| formula | space group | system | lab value | method | remark | magnetic moment per atom [μ_B/atom] |
|---|---|---|---|---|---|---|
| WCrCN | I$\bar{4}$m2 | - | - | DFT-PBE | - | 0.5 |
| La$_{4}$Ti$_{2}$VO$_{12}$ | P$\bar{1}$ | - | - | DFT-r2SCAN | - | 0.1 |
| VPF | Cmmm | - | - | DFT-HSE06 | not the ground state | 0.4 |
| WMnS2Se2 | P3m1 | - | - | rev-vdW-DF2 | - | 0.2 |
| CoCu | R$\bar{3}$m | - | - | DFT (LDA) | - | 0.8 |
| FeCoB$_{2}$ | P2$_{1}$/m | -3% biaxial strain parallel to (100) | - | DFT-PBEsol | - | 0.2 |
| ZnMn$_{5}$Ir$_{2}$ | Amm2 | same cell size and shape as MgMn$_{5}$Ir$_{2}$ | - | LAK | - | 2.5 |
| CsMnI$_{3}$ | P6$_{3}$/mmc | - | - | DFT-r2SCAN | - | 0.0 |
| β-FeB | Pnma | +0.8% biaxial strain in the (001) plane | unstrained FeB (FeB type, Pnma): saturation moment per atom = 0.56 μB (bulk magnetic measurements) | DFT (LDA) | - | 0.5 |
| MgCoO$_{2}$ | P3m1 | - | - | DFT-r2SCAN | not the ground state | 0.8 |
| NaTiNBr | R3m | biaxially strained by +2% in the (11$\bar{2}$0) plane, cell otherwise fixed | - | DFT-PBE | - | 0.2 |
| NaCrO$_{2}$ | C2/m | - | - | optB86b-vdW | - | 0.0 |
| MnSeO4 | Cmcm | spins ferromagnetic | - | SCAN | - | 0.8 |
| ScBi2FeO6 | R3 | +0.75% biaxial strain in the (0001) plane | - | DFT-PBEsol | not the ground state | 0.5 |
| Sr$_{2}$CaCr$_{2}$O$_{6}$ | I4/mmm | - | - | DFT-r2SCAN | - | 0.5 |
| CrTiNbN$_{3}$ | P$\bar{3}$m1 | +3.6% strain along [0001], no Poisson relaxation | - | RPBE | - | 0.4 |